DFT results

## PtNi2Ge4 (R-3m, rhombohedral), (0001) surface plane, 16.9 Å thick film
PBEsol results
surface energy σ: 1.29 J/m2

## ErTlSe2 (R-3m, rhombohedral), (11-20) surface plane, 4.1 Å thick film
r2SCAN results
surface energy σ: 0.46 J/m2